crystal, space group, system, theory, remark, formation energy [eV]
La8Ge5Sb, I-4, "neutral La self-interstitial (La_i), 28-atom cell, chemical potentials of the pure elements", r²SCAN+SOC, doubtful: it includes the strain energy of another functional's geometry, 2.0
Zr5Ga2Sb, Fmmm, "neutral Ga vacancy, 32-atom cell, from the pure elements", hybrid DFT (HSE06), doubtful: it includes the strain energy of another functional's geometry, 3.0
Ir5Ge7, I4mm, "neutral Ir-on-Ge antisite (5-fold site), 36-atom cell, Ge-rich", DFT (r2SCAN), -, 3.8
Si4C3Ge, Pmn21, "neutral Si vacancy (V_Si) (next to 3 C and 1 Ge), 32-atom cell, chemical potentials of the pure elements", hybrid DFT (HSE06), doubtful: it includes the strain energy of another functional's geometry, 0.6
CuAgS6, P-1, "neutral Ag-on-Cu antisite (Ag_Cu), 32-atom cell, chemical potentials of the pure elements", r²SCAN+D3(BJ), -, 0.4
NiCuSrF6, C2, "neutral F self-interstitial (F_i), 27-atom cell, chemical potentials of the pure elements", hybrid DFT (HSE06), doubtful: it includes the strain energy of another functional's geometry, 0.4
In2GaN3, Cc, "neutral O interstitial, 36-atom cell, from the pure elements", DFT (r2SCAN), -, 0.9
NiSbAs, Pmn21, "neutral N interstitial (N_i), 24-atom cell, chemical potentials of the pure elements", MACE-MPA-0 (machine-learned potential), -, 2.0
Sb4SSeTe4, R3m, "neutral Se self-interstitial (Se_i), 40-atom cell, chemical potentials of the pure elements", rVV10, -, 2.1
Al4GaIn3P8, P3m1, "neutral P vacancy (V_P) (site 3 of 8), 48-atom cell, chemical potentials of the pure elements", hybrid DFT (HSE06), doubtful: it includes the strain energy of another functional's geometry, 2.9
Hf3S2Se3Te, Cm, "neutral Te-on-Se antisite (Te_Se) (site 1 of 3), 27-atom cell, chemical potentials of the pure elements", N12, doubtful: it includes the strain energy of another functional's geometry, 0.7
Pt3CaP, Pm, "neutral Ca vacancy (V_Ca), 30-atom cell, chemical potentials of the pure elements", DFT (r2SCAN), -, 3.6
BaLaTi2O5, P4/mmm, "neutral Ti-on-La antisite, 36-atom cell, from the pure elements", r²SCAN+SOC, doubtful: it includes the strain energy of another functional's geometry, 3.4
K2LiAs, Cmcm, "neutral K vacancy, 32-atom cell, from the pure elements", MACE-MPA-0 (machine-learned potential), -, 0.6
Al8Mn4Sc, I4/mmm, "neutral Mn vacancy (V_Mn), 26-atom cell, chemical potentials of the pure elements", DFT (PBEsol), -, 1.8
BiSnAuPd, P3m1, "neutral Pd vacancy (V_Pd), 36-atom cell, chemical potentials of the pure elements", MACE-MPA-0 (machine-learned potential), -, 0.9